Computed values

DFT-r2SCAN run on MnInCrS4 (Imma) finished: a-axis hole effective mass = 0.39 mₑ, hole mass along the b-axis = 2.4 mₑ, effective mass of holes in the c direction = 3.2 mₑ